First-principles data

compound	symmetry	system	theory	result
RuW	P-6m2, hexagonal	Ru_W[0] defect, 36-atom cell	RPBE	mean density of states in a window of roughly ±0.4 eV centred on EF 0.847 states/eV per atom
PdSn4	Ccce	(110) surface, 8.6 Å film	r2SCAN	E_vac − EF 4.29 eV
nickel orthotitanate	Fd-3m, cubic	-	rigid-ion Morse (force field)	volume per atom 10.6 Å³ per atom
VTiP2Te6	C2, monoclinic	2D form, 1 layer	HSE06	calculated band gap 0.00 eV